Task: estimate the PBEsol on HSE06 geometries result for fluorine at the oxygen position complexed with aluminum at the zirconium position in ordered Hf₀.₅Zr₀.₅O₂ (Pc, no. 7) (polar orthorhombic phase, Hf and Zr in alternate (001) planes, charge +1, spin 1/2, on the O site with 2 Hf and 1 Zr at a mean 2.11 Å, about C1 symmetry, nucleus: O with 2 Zr at 2.00 to 2.25 Å and 1 Hf at 2.13 Å, 2.78 Å from the atom with the most spin) (remark: a lower, rearranged state exists).
Answer: ¹⁷O A_iso -4.60 MHz, ¹⁷O anisotropic hfi parameter (A∥ − a)/2 -7.89 MHz, nuclear quadrupole coupling constant of ¹⁷O 1.37 MHz and Voronoi spin population of the atom 0.049 electrons

Task: estimate the harmonic transition-state theory on RPBE//rev-vdW-DF2 result for the reaction HN(CH3)2* → N(CH3)2* + H* on Al-terminated γ-TiAl(110) precovered with 17.5 Al per nm² (1.37 nm² cell).
Answer: base-10 logarithm of the forward reaction rate constant in s⁻¹ at 200 °C 5.5, base-10 logarithm of the forward reaction rate constant in s⁻¹ at 300 °C 6.9, base-10 logarithm of the forward reaction rate constant in s⁻¹ at 400 °C 7.8, base-10 logarithm of the per-site reverse rate constant in s⁻¹ at 300 °C and unit coverages 4.8 and log10 of the probability of reaction per surface impingement from the gas at 300 °C -6.6

Task: estimate the optB88-vdW//rev-vdW-DF2 result for the reaction CH3N* → CH2N* + H* on Al/Cu-terminated η2-CuAl(001) (axes b < c < a) (remark: the same calculation in rev-vdW-DF2 missed its lab check).
Answer: E_TS − E_IS, with the adsorbed reactant as initial state 0.36 eV

Q: What does HSE06-D3(BJ)//r2SCAN+rVV10 give for the reaction O-H* + Sb(OEt)3 → O-Sb(OEt)2* + EtOH (first ligand exchange) on hydroxyl-terminated α-Al₂O₃(0001), 15.3 bridging OH per nm² (1.37 nm² cell) (remark: r2SCAN+rVV10 missed its lab check on barriers)?
A: The barrier height referenced to the adsorbed state is 0.72 eV, the transition-state energy relative to the separated reactants is -0.71 eV, the reverse reaction barrier relative to the adsorbed product state is 0.03 eV and the max(E_j − E_i) over all states i and later states j of the reaction path, including the desorbed state is 0.72 eV.